DFT results

When BaLu2Si2 [P-3m1] is calculated with r²SCAN, the density is 5.67 g/cm³, the energy above competing phases is 188 meV/atom and the cohesive energy is 4.51 eV/atom. We ran r²SCAN on Eu3Cu2Be2P4 [P-3m1] and found that its density is 5.98 g/cm³, its energy above competing phases is 22 meV/atom, its cohesive energy is 4.15 eV/atom and its states at Fermi level is 0.36 per eV per atom. We ran GGA-PBE on LiMnCrS4 [Imma] and found that its density is 3.21 g/cm³, its energy above competing phases is 19 meV/atom, its cohesive energy is 3.94 eV/atom and its states at Fermi level is 0.04 per eV per atom. When WMoReB6 [P3m1] is calculated with r²SCAN, the density is 10.73 g/cm³, the cohesive energy is 6.88 eV/atom and the states at Fermi level is 0.27 per eV per atom. When thiophosphoryl fluoride [Pnma] is calculated with r²SCAN+D4, the density is 2.14 g/cm³ and the energy above competing phases is -34 meV/atom. When CaLa2S4 [I-42d] is calculated with r²SCAN, the density is 4.49 g/cm³, the energy above competing phases is 14 meV/atom and the cohesive energy is 5.60 eV/atom. When CaLa2S4 (I-43d) is measured, the density is 4.524 g/cm³. We ran r²SCAN+rVV10 on Li2PbCl6 [P-31c] and found that its density is 3.58 g/cm³, its energy above competing phases is 42 meV/atom and its cohesive energy is 3.02 eV/atom. When CsLiHgS2 [I-4m2] is calculated with r²SCAN+rVV10, the density is 5.32 g/cm³, the energy above competing phases is 8 meV/atom and the cohesive energy is 2.92 eV/atom. We ran r²SCAN on KIF6 [Pmn21] and found that its density is 3.09 g/cm³ and its cohesive energy is 2.97 eV/atom. When Na2SrSn4 [Cmcm] is calculated with GGA-PBE, the density is 4.28 g/cm³, the cohesive energy is 2.58 eV/atom and the states at Fermi level is 0.33 per eV per atom. When Fe4CrO8 [C2/m] is calculated with r²SCAN+U, the density is 4.73 g/cm³ and the energy above competing phases is 106 meV/atom. We ran r²SCAN+rVV10 on NaAuBr4 [P-1] and found that its density is 5.10 g/cm³, its energy above competing phases is 9 meV/atom and its cohesive energy is 2.55 eV/atom. When indium antimonide [Immm] is calculated with r²SCAN, the density is 7.15 g/cm³, the energy above competing phases is 217 meV/atom, the cohesive energy is 2.50 eV/atom and the states at Fermi level is 0.38 per eV per atom. As measured, InSb (F-43m) has a cohesive energy of 542 kJ/mol, or 2.81 eV per atom (heats of formation). As measured, InSb (cubic, F-43m) has a density of 5.78 g/cm³. When NbSeCl [P21/m] is calculated with r²SCAN+rVV10, the density is 5.13 g/cm³, the cohesive energy is 4.87 eV/atom and the states at Fermi level is 0.494 per eV per atom. When Sc3Cr3S7 [R3] is calculated with r²SCAN, the density is 3.57 g/cm³, the energy above competing phases is 58 meV/atom, the cohesive energy is 4.88 eV/atom and the states at Fermi level is 0.50 per eV per atom. We ran r²SCAN on Ba3MoO6 [P-1] and found that its density is 6.03 g/cm³, its energy above competing phases is 28 meV/atom and its cohesive energy is 5.66 eV/atom. When Cu2GeTeI2 [P3m1] is calculated with r²SCAN+rVV10, the density is 5.76 g/cm³, the energy above competing phases is 85 meV/atom and the cohesive energy is 3.06 eV/atom. When Co3PtO6 [R3] is calculated with r²SCAN, the density is 7.88 g/cm³ and the cohesive energy is 4.72 eV/atom. We ran r²SCAN+rVV10 on BaFe2AsTe2 [Cmcm] and found that its density is 5.79 g/cm³, its energy above competing phases is 55 meV/atom and its cohesive energy is 4.09 eV/atom. We ran r²SCAN+U on NaMnGe2O6 [C2/c] and found that its density is 4.56 g/cm³. We ran r²SCAN+U on Mg4Cr3O13 [P-43m] and found that its density is 1.43 g/cm³ and its energy above competing phases is 151 meV/atom. When PdSeCl [P-1] is calculated with r²SCAN+rVV10, the density is 5.60 g/cm³, the energy above competing phases is 42 meV/atom and the cohesive energy is 3.34 eV/atom. When NbMn6Ir6 [Cmmm] is calculated with r²SCAN, the density is 14.04 g/cm³, the energy above competing phases is 38 meV/atom, the cohesive energy is 5.73 eV/atom and the states at Fermi level is 0.37 per eV per atom. When Rb2SF6 [P-3m1] is calculated with r²SCAN, the density is 3.67 g/cm³ and the cohesive energy is 3.31 eV/atom.